First-principles data

Crystal  Case  Method  Remark  Energy of attraction between the defect and the domain wall (negative if they repel) [eV]  Absolute energy difference between the two domains [eV]
Cr in place of Ga at the 180° domain wall on (21-30) in wurtzite GaN  an IDB* with a kink every 2½ cells, whose step moves those kinks, charge 0, one defect per 87 Å² of wall  r2SCAN+rVV10  not checked against measurements  0.285  0.002
N-for-O substitution at the (21-30) 180° domain wall of wurtzite-structure ZnO  stepped IDB* (a kink each 2½ cells), propagating through movement of those kinks, net defect charge -1, one defect in each 89 Å² of wall  r2SCAN+rVV10  not checked against measurements; uncorrected for its images' field, which can attract the wall  0.034  0.000
Sc in place of Ga at the 180° domain wall on (11-20) in wurtzite GaN  the armchair inversion boundary, charge 0, one defect per 114 Å² of wall  r2SCAN on r2SCAN+rVV10 geometries  not checked against measurements  0.112  0.000